DFT (PBEsol) predicts that the (11-20) surface plane of TaNbCN in R3m, #160 (7.8 Å thin film) has a density of states N(E) averaged over approximately E_F ± 0.2 eV of 0.419 states/eV per atom.